formula, symmetry, method, remark, result
cubic Cs2SrCaBr6, "Fm-3m, cubic", r2SCAN+rVV10, -, E_f -2.45 eV per atom
orthorhombic AuPdSn, "Imm2, orthorhombic", vdW-DF3-opt2, -, density of states within about 0.4 eV of the Fermi energy 0.392 states/eV per atom
monoclinic NbSnS4, "P2/m, monoclinic", optPBE-vdW, -, density of states within about 0.4 eV of the Fermi energy 0.364 states/eV per atom
tetragonal Au3Cd2, "I4/mmm, tetragonal", PET-OMAD-S (machine-learned potential), doubtful: it relaxed to a cell whose proportions differ from the given one's by over 8%; without LO-TO splitting, highest optical phonon frequency at Γ 140 cm-1